Computed values

isolated Mn adatom on Cu(100) under 3% biaxial tensile strain; transition-state theory on PBEsol with r2SCAN+rVV10's prefactor (remark: not checked against measurements); rate per path of hopping in the easiest direction (25 °C): 950 s⁻¹; rate per path of hopping in the easiest direction (100 °C): 79000 s⁻¹; rate per path of hopping in the easiest direction (250 °C): 1.2e+07 s⁻¹; rate per path of hopping in the easiest direction (400 °C): 2e+08 s⁻¹
one adsorbed Al atom on an Mg(0001) substrate; transition-state theory on PBEsol with r2SCAN+rVV10's prefactor (remark: the same calculation in r2SCAN+rVV10 missed its lab check on barriers; only a scale, as the barrier is under 3 kT); rate per path of hopping in the easiest direction (25 °C): 1.3e+12 s⁻¹; rate per path of hopping in the easiest direction (100 °C): 1.5e+12 s⁻¹; rate per path of hopping in the easiest direction (250 °C): 1.7e+12 s⁻¹; rate per path of hopping in the easiest direction (400 °C): 1.8e+12 s⁻¹
lone Cu adatom on biaxially stretched graphene (1.5% tensile strain); transition-state theory on PBEsol with r2SCAN+rVV10's prefactor (remark: the same calculation in r2SCAN+rVV10 missed its lab check on barriers; only a scale, as the barrier is under 3 kT); rate per path of hopping in the easiest direction (25 °C): 5e+11 s⁻¹; rate per path of hopping in the easiest direction (100 °C): 5.9e+11 s⁻¹; rate per path of hopping in the easiest direction (250 °C): 7e+11 s⁻¹; rate per path of hopping in the easiest direction (400 °C): 7.8e+11 s⁻¹
a single Os adatom on Ni(100); transition-state theory on r2SCAN+rVV10 with RPBE's prefactor (remark: this method missed its lab check on barriers); rate per path of hopping in the easiest direction (25 °C): 8.1e-07 s⁻¹; rate per path of hopping in the easiest direction (100 °C): 0.0042 s⁻¹; rate per path of hopping in the easiest direction (250 °C): 73 s⁻¹; rate per path of hopping in the easiest direction (400 °C): 16000 s⁻¹
a single Zn adatom on Ru(0001), with a full layer of H in fcc hollows; transition-state theory on rev-vdW-DF2 with r2SCAN+rVV10's prefactor (remark: the same calculation in r2SCAN+rVV10 missed its lab check on barriers; only a scale, as the barrier is under 3 kT); rate per path of hopping in the easiest direction (250 °C): 8.2e+11 s⁻¹; rate per path of hopping in the easiest direction (400 °C): 1.3e+12 s⁻¹
a single Ti adatom on Ir(110); transition-state theory on r2SCAN+rVV10 with PBEsol's prefactor (remark: this method missed its lab check on barriers; the program warned about an electronic state; the slab's magnetism may be an artefact); rate per path of hopping in the easiest direction (25 °C): 140000 s⁻¹; rate per path of hopping in the easiest direction (100 °C): 3.9e+06 s⁻¹; rate per path of hopping in the easiest direction (250 °C): 1.7e+08 s⁻¹; rate per path of hopping in the easiest direction (400 °C): 1.4e+09 s⁻¹
isolated Co(ads) on biaxially strained Mo(110) (ε = −3%, compressive); transition-state theory on RPBE with r2SCAN+rVV10's prefactor (remark: not checked against measurements; functionals disagree on its spin); rate per path of hopping in the easiest direction (25 °C): 59000 s⁻¹; rate per path of hopping in the easiest direction (100 °C): 2e+06 s⁻¹; rate per path of hopping in the easiest direction (250 °C): 1.1e+08 s⁻¹; rate per path of hopping in the easiest direction (400 °C): 1.1e+09 s⁻¹
a single Rh adatom on monolayer MoTe2; transition-state theory on PBEsol with r2SCAN+rVV10's prefactor (remark: the same calculation in r2SCAN+rVV10 missed its lab check on barriers); rate per path of hopping in the easiest direction (25 °C): 9.2e-05 s⁻¹; rate per path of hopping in the easiest direction (100 °C): 0.23 s⁻¹; rate per path of hopping in the easiest direction (250 °C): 1800 s⁻¹; rate per path of hopping in the easiest direction (400 °C): 250000 s⁻¹
lone iridium adatom on otherwise adsorbate-free β-Mo2N(001); transition-state theory on rev-vdW-DF2 (remark: the same calculation in r2SCAN+rVV10 missed its lab check on barriers; the adatom is metastable, as it's lower once it enters or rearranges the surface); rate per path of hopping in the easiest direction (25 °C): 1.1e-12 s⁻¹; rate per path of hopping in the easiest direction (100 °C): 7.3e-08 s⁻¹; rate per path of hopping in the easiest direction (250 °C): 0.022 s⁻¹; rate per path of hopping in the easiest direction (400 °C): 24 s⁻¹
isolated Ti adatom on monolayer WS2 under 1.5% biaxial tensile strain; transition-state theory on HSE06//r2SCAN+rVV10 with r2SCAN+rVV10's prefactor (remark: the same calculation in r2SCAN+rVV10 missed its lab check on barriers); rate per path of hopping in the easiest direction (25 °C): 570000 s⁻¹; rate per path of hopping in the easiest direction (100 °C): 1.7e+07 s⁻¹; rate per path of hopping in the easiest direction (250 °C): 8.5e+08 s⁻¹; rate per path of hopping in the easiest direction (400 °C): 7.4e+09 s⁻¹
Fe adatom on bare GaN(10-10); transition-state theory on HSE06//r2SCAN+rVV10 with r2SCAN+rVV10's prefactor (remark: the same calculation in r2SCAN+rVV10 missed its lab check on barriers; the adatom is metastable, as it's lower once it enters or rearranges the surface); rate per path of hopping in the easiest direction (25 °C): 1400 s⁻¹; rate per path of hopping in the easiest direction (100 °C): 100000 s⁻¹; rate per path of hopping in the easiest direction (250 °C): 1.4e+07 s⁻¹; rate per path of hopping in the easiest direction (400 °C): 2.1e+08 s⁻¹
a single W adatom on Al(111) with Mn in a quarter of its top layer; transition-state theory on PBEsol (remark: not checked against measurements; the adatom is metastable, as it's lower once it enters or rearranges the surface; a lower route may have been missed; the adatom is partly embedded, or the surface buckles under it; the added element's arrangement is assumed; the prefactor is assumed, and may be tenfold off); rate per path of hopping in the easiest direction (25 °C): 8.5e-45 s⁻¹; rate per path of hopping in the easiest direction (100 °C): 2.9e-33 s⁻¹; rate per path of hopping in the easiest direction (250 °C): 4.3e-20 s⁻¹; rate per path of hopping in the easiest direction (400 °C): 9.1e-13 s⁻¹
isolated Al adatom on Ta(110) under 3% biaxial tensile strain; transition-state theory on RPBE with r2SCAN+rVV10's prefactor (remark: not checked against measurements); rate per path of hopping in the easiest direction (25 °C): 30000 s⁻¹; rate per path of hopping in the easiest direction (100 °C): 1.4e+06 s⁻¹; rate per path of hopping in the easiest direction (250 °C): 1e+08 s⁻¹; rate per path of hopping in the easiest direction (400 °C): 1.2e+09 s⁻¹
a single Pt adatom on Rh(111) under 3% of biaxial compression; transition-state theory on RPBE with PBEsol's prefactor (remark: not checked against measurements; only a scale, as the barrier is under 3 kT); rate per path of hopping in the easiest direction (400 °C): 8e+10 s⁻¹
a single Ag adatom on W(100); transition-state theory on RPBE with r2SCAN+rVV10's prefactor (remark: the same calculation in r2SCAN+rVV10 missed its lab check on barriers); rate per path of hopping in the easiest direction (25 °C): 2.2e+07 s⁻¹; rate per path of hopping in the easiest direction (100 °C): 2.1e+08 s⁻¹; rate per path of hopping in the easiest direction (250 °C): 2.8e+09 s⁻¹; rate per path of hopping in the easiest direction (400 °C): 1.2e+10 s⁻¹
a single Nb adatom on Nb(100); transition-state theory on RPBE with r2SCAN+rVV10's prefactor (remark: the same calculation in r2SCAN+rVV10 missed its lab check on barriers); rate per path of hopping in the easiest direction (25 °C): 0.020 s⁻¹; rate per path of hopping in the easiest direction (100 °C): 15 s⁻¹; rate per path of hopping in the easiest direction (250 °C): 28000 s⁻¹; rate per path of hopping in the easiest direction (400 °C): 1.9e+06 s⁻¹
isolated Mg adatom on H-passivated Si(111) with one H per top-layer Si atom; transition-state theory on PBEsol (remark: the same calculation in r2SCAN+rVV10 missed its lab check on barriers; the prefactor is assumed, and may be tenfold off; only a scale, as the barrier is under 3 kT); rate per path of hopping in the easiest direction (25 °C): 2.1e+12 s⁻¹; rate per path of hopping in the easiest direction (100 °C): 3.3e+12 s⁻¹; rate per path of hopping in the easiest direction (250 °C): 5.9e+12 s⁻¹; rate per path of hopping in the easiest direction (400 °C): 8.7e+12 s⁻¹
a single Cu adatom on Ag(110); transition-state theory on r2SCAN+rVV10 (remark: this method missed its lab check on barriers); rate per path of hopping in the easiest direction (25 °C): 5.4e+07 s⁻¹; rate per path of hopping in the easiest direction (100 °C): 4.6e+08 s⁻¹; rate per path of hopping in the easiest direction (250 °C): 5.2e+09 s⁻¹; rate per path of hopping in the easiest direction (400 °C): 2e+10 s⁻¹
isolated Mo adatom on Au(111) under 1.5% biaxial tensile strain; transition-state theory on RPBE with r2SCAN+rVV10's prefactor (remark: not checked against measurements; only a scale, as the barrier is under 3 kT); rate per path of hopping in the easiest direction (25 °C): 2.7e+11 s⁻¹; rate per path of hopping in the easiest direction (100 °C): 4.1e+11 s⁻¹; rate per path of hopping in the easiest direction (250 °C): 6.3e+11 s⁻¹; rate per path of hopping in the easiest direction (400 °C): 8.1e+11 s⁻¹
individual Cu adatom on Pt(111) in the presence of 0.25 ML of coadsorbed O; transition-state theory on PBEsol with r2SCAN+rVV10's prefactor (remark: not checked against measurements; the added element's arrangement is assumed); rate per path of hopping in the easiest direction (25 °C): 1.4e+08 s⁻¹; rate per path of hopping in the easiest direction (100 °C): 1e+09 s⁻¹; rate per path of hopping in the easiest direction (250 °C): 9.8e+09 s⁻¹; rate per path of hopping in the easiest direction (400 °C): 3.4e+10 s⁻¹
isolated Cu(ads) on biaxially strained Ti(0001) (ε = −1.5%, compressive); transition-state theory on RPBE with PBEsol's prefactor (remark: not checked against measurements; only a scale, as the barrier is under 3 kT); rate per path of hopping in the easiest direction (25 °C): 1e+12 s⁻¹; rate per path of hopping in the easiest direction (100 °C): 1.2e+12 s⁻¹; rate per path of hopping in the easiest direction (250 °C): 1.4e+12 s⁻¹; rate per path of hopping in the easiest direction (400 °C): 1.5e+12 s⁻¹